Q: What does SevenNet-l3i5 (machine-learned potential) give for tetragonal Ga₅CoFe₄ (#123)?
A: The frequency of the lowest Γ-point optical mode (negative values denote imaginary frequencies) is 65.93 cm^-1.

Q: What does SevenNet-l3i5 (machine-learned potential) give for tetragonal InBa₂O₄ (#139)?
A: The frequency of the lowest Γ-point optical mode (negative values denote imaginary frequencies) is 64.92 cm^-1.